low-cristobalite SiO2(101) with 4.9 F per nm², ligand transfer F* + SnCl2 → Cl* + SnFCl, which hands Cl to a top Si atom (originally bonded to 3 O and 1 F), 1.63 nm² surface cell by r²SCAN+rVV10 → zero-point correction to the activation barrier (from the adsorbed state) -0.02 eV, zero-point correction to the transition-state energy (relative to the separated reactants) -0.01 eV, zero-point correction to the adsorption energy before reaction 0.01 eV, zero-point correction to the reaction energy (from the separated reactants to the separated products) -0.02 eV